DFT-PBE gives Ga3 P1 Sb2 (I-4m2, No. 119) (lattice parameters set to In₃PSb₂ values) (remark: without LO-TO splitting) a top zone-centre optical mode of 237 cm-1.

SevenNet-l3i5 (machine-learned potential) predicts that WC-type niobium mononitride (biaxially strained by +1.5% in the (11-20) plane) (remark: without LO-TO splitting) has a top zone-centre optical mode of 513 cm-1.

PET-OMAD-S (machine-learned potential) gives As1 I1 Mg2 (R3m, No. 160) (biaxially strained by -1.5% in the (0001) plane) (remark: without LO-TO splitting) a top zone-centre optical mode of 346 cm-1.

GLLB-SC gives Ge2 Si1 (I-4m2, No. 119) ((110) in-plane biaxial strain of +2%, no out-of-plane cell relaxation) a hole conductivity effective mass (directional harmonic mean) of 0.101 m_0.